At the harmonic free energies on rev-vdW-DF2 level, an adlayer of atomic F on Si-terminated ZrSi2(021) (axes c < a < b) (0.92 nm² cell) (remark: not checked against measurements; rough, and ignores reactions; a lower bound, as no denser layer was counted) shows an equilibrium coverage (200 °C, under 10 Pa of F2) of 18.6 per nm², an equilibrium coverage (300 °C, under 10 Pa of F2) of 18.6 per nm² and an equilibrium coverage (400 °C, under 10 Pa of F2) of 18.6 per nm².
At the harmonic free energies on RPBE//rev-vdW-DF2 level, Cl/Mo5Si3(110) adlayer system with atomic Cl on the Si termination (1.01 nm² surface supercell) (remark: not checked against measurements; rough, and ignores reactions) shows an equilibrium coverage (200 °C, under 10 Pa of Cl2) of 7.0 per nm², an equilibrium coverage (300 °C, under 10 Pa of Cl2) of 7.0 per nm² and an equilibrium coverage (400 °C, under 10 Pa of Cl2) of 7.0 per nm².